{"formula": "CoAg2Cu", "sg": "P-6m2", "xc": "DFT (PBEsol)", "formation energy [eV per atom]": 0.31}
{"formula": "TlBi2", "sg": "P6/mmm", "xc": "DFT (PBE)", "remark": "without LO-TO splitting", "highest Γ-point phonon frequency [cm-1]": 71}